In2CuGa3O6 (C2/m), -1.5% biaxial strain in the (001) plane / LDA / DOS within ~0.4 eV of EF 0.219 states/eV per atom
Sc2PbGe (Pm) / BEEF-vdW / DOS within ~0.4 eV of EF 0.616 states/eV per atom / alloy formation enthalpy from the Cmcm parent compounds ScPb and ScGe 85.39 meV atom⁻¹
NbWRu6Si4 (I4/mmm) / LDA / DOS within ~0.4 eV of EF 0.507 states/eV per atom
ScHfAg (P2_1/m) / HSE06 / DOS within ~0.4 eV of EF 0.622 states/eV per atom
NbTeS (P2/m) / HSEsol / DOS within ~0.4 eV of EF 0.418 states/eV per atom
TaMo3 (Immm) / OFR2 / DOS within ~0.4 eV of EF 0.501 states/eV per atom
SnZr3STe7 (P3m1), -3.6% biaxial strain in the (0001) plane / r2SCAN+rVV10 / DOS within ~0.4 eV of EF 0.329 states/eV per atom / strain energy Es 26.16 meV atom⁻¹ / average in-plane stress (tensile positive) -3.746 GPa
Nb5W3 (R32) / MS-B86bl / DOS within ~0.4 eV of EF 1.052 states/eV per atom / mixing enthalpy (reference states: W and Nb, both in space group Pm-3n) 48.15 meV atom⁻¹
TaTiN2 (P321) / r2SCAN+SOC / DOS within ~0.4 eV of EF 0.369 states/eV per atom
Mn2FeGe3 (Cmmm) / r²SCAN / DOS within ~0.4 eV of EF 0.428 states/eV per atom / spin polarization around the Fermi energy -4.83 % / maximum spin magnetic moment on a single atom 2.512 μB
YbLuCo4 (I-4m2) / PBEsol (remark: doubtful) / DOS within ~0.4 eV of EF 1.936 states/eV per atom / spin polarization around the Fermi energy -54.49 % / alloy formation enthalpy from the Fd-3m parent compounds YbCo2 and LuCo2 3.187 meV atom⁻¹
Zr6Cr3Ir2Pd (Cmmm) / r²SCAN / DOS within ~0.4 eV of EF 0.665 states/eV per atom / spin polarization around the Fermi energy -40.17 % / maximum spin magnetic moment on a single atom 2.357 μB
LaY3Ni4 (Cm) / N12 / DOS within ~0.4 eV of EF 0.795 states/eV per atom
A15 Ti3Ir (Pm-3n) / r²SCAN / DOS within ~0.4 eV of EF 1.232 states/eV per atom
In2Al2NSb3 (Pmm2) / HSE06 / DOS within ~0.4 eV of EF 0.107 states/eV per atom
Ca3LaFe4C4 (I4mm) / optB86b-vdW+U / DOS within ~0.4 eV of EF 0.778 states/eV per atom
Hf8Fe3Ni (P422) / r²SCAN / DOS within ~0.4 eV of EF 0.877 states/eV per atom / Voigt–Reuss–Hill shear modulus 41.04 GPa / VRH Young's modulus 112.2 GPa / C11 200.6 GPa / C12 164.4 GPa / C13 76.84 GPa
TaNb3Au6 (Amm2) / HSE06 / DOS within ~0.4 eV of EF 0.548 states/eV per atom / alloy formation enthalpy from the I4/mmm parent compounds Nb2Au3 and Ta2Au3 -2.878 meV atom⁻¹
Ga2AlBi3 (Pmm2), on the lattice of Ga2AlSb3 / r2SCAN+rVV10 / DOS within ~0.4 eV of EF 0.047 states/eV per atom
Sc2AgGa3 (Pmm2) / r²SCAN / DOS within ~0.4 eV of EF 0.498 states/eV per atom / frequency of the highest optical mode at Γ in the computed cell 257.3 cm-1
Ni9CdIn2 (P-3m1), on the lattice of Pt9CdIn2 / PBEsol / DOS within ~0.4 eV of EF 1.601 states/eV per atom / spin polarization around the Fermi energy -46.31 % / maximum spin magnetic moment on a single atom 0.370 μB
LaMn2Ge2N (Cmmm), -2% biaxial strain in the (001) plane / r²SCAN / DOS within ~0.4 eV of EF 0.457 states/eV per atom / frequency of the highest optical mode at Γ in the computed cell 537.0 cm-1 / maximum spin magnetic moment on a single atom 2.980 μB / strain energy Es 8.818 meV atom⁻¹ / average in-plane stress (tensile positive) -4.744 GPa
Ta2MoWS8 (P1) / optB86b-vdW (remark: doubtful: the cells may differ in a second way, such as a distortion that only some of them made, so their differences needn't come from the stated change) / DOS within ~0.4 eV of EF 0.454 states/eV per atom
HfSc3Ta4Ga4 (I4mm), -3% uniaxial strain along [100] / mBEEF / DOS within ~0.4 eV of EF 0.729 states/eV per atom